DFT results

Q: What does WC give for Cs₃KI₄ (space group Cmmm, No. 65)?
A: The highest zone-centre vibration of the computed cell is 87.45 cm⁻¹.